First-principles data

PET-OMat-S (machine-learned potential) predicts that orthorhombic LuCoZn (Imma, no. 74) has a lowest Γ-point phonon frequency excluding acoustic modes (imaginary reported as negative) of 42.18 cm⁻¹.

DFT (r2SCAN) predicts that orthorhombic YMnNiGe₂ (F222, no. 22) (remark: doubtful) has a frequency of the highest optical mode at Γ in the computed cell of 285.2 cm⁻¹ and an energy relative to the composition-weighted average of YMn₂Ge₂ and YNi₂Ge₂ in their I4/mmm forms of -8.337 meV per atom.

PET-MAD-S 1.6 (machine-learned potential) predicts that Fr5HF4 (I4/m) has a bulk modulus B of 23 GPa.

MS-PBEl predicts that tetragonal Hg₅Cu (P4/mmm, no. 123) (remark: doubtful: it includes the strain energy of another functional's geometry) has a ΔEf of 0.09 eV/atom.

DFT-PBEsol predicts that monoclinic Li₂SrSnTe₃Se (Cm, no. 8) has a conduction-band effective mass of 0.31 mₑ.

TM predicts that tetragonal Ca₃AsFBr₂ (P4/mmm, no. 123) has a ΔEf of -2.12 eV/atom.

DFT-PBEsol gives half-Heusler TaIrGe ((110)-plane biaxial strain: +0.8%) a calculated minimum direct band gap of 1.487 eV.

PET-OMAD-S (machine-learned potential) predicts that Si7C (I-42m) has a cell volume per atom of 17.0 Å³ per atom.

DFT (r2SCAN) predicts that orthorhombic HfCuZn (Immm, no. 71) has an a of 4.272 Å, a lattice parameter b of 5.912 Å, a c-axis length of 7.434 Å, a ρ_calc of 10.88 g/cc and a ⟨dNN⟩ of 2.599 Å.

DFT-PBEsol gives cubic TaMo₃ (Fm3̄m, no. 225) a resistivity ρ at 300 K of 5.8 μΩ·cm.

DFT (r2SCAN) gives Al4PAs3 (R3m) (-1% biaxial strain in the (0001) plane) (remark: without LO-TO splitting) a maximum zone-center phonon frequency (no LO-TO splitting) of 446 cm⁻¹.

DFT-PBEsol gives orthorhombic HfZrPd₃Ag (Imm2, no. 44) a ΔEf of -0.66 eV/atom.

r²SCAN+D3(BJ)-ATM gives cubic CsRbZnSe (F4̄3m, no. 216) (remark: without LO-TO splitting) a maximum zone-center phonon frequency (no LO-TO splitting) of 92 cm⁻¹.

MACE-MPA-0 (machine-learned potential) predicts that tetragonal BeCd₄S₅ (I4̄, no. 82) has a C44 of 29.27 GPa, a Poisson's ratio νH in the Hill approximation of 0.330, a longitudinal wave velocity of the polycrystalline aggregate of 4.322 km/s, a S-wave velocity of the polycrystalline material of 2.175 km/s and a θD from the mean sound velocity of 254.7 K.

DFT (r2SCAN) predicts that rhombohedral PdPt₂As₂ (R3̄m, no. 166) (in the unit cell of PdPt₂Sb₂) has a lowest Γ-point phonon frequency excluding acoustic modes (imaginary reported as negative) of -62.25 cm⁻¹.

DFT-PBEsol predicts that tetragonal Ir₃CuAl₄ (P4/mmm, no. 123) has a lowest Γ-point phonon frequency excluding acoustic modes (imaginary reported as negative) of 81.72 cm⁻¹, a 300 K lattice-scattering resistivity in the basal plane of 11.56 μΩ·cm, a phonon-limited electrical resistivity ρc at 300 K of 21.94 μΩ·cm, an EPC constant λ of 0.314 and an electronic mean free path ℓ at 300 K of 12.20 nm.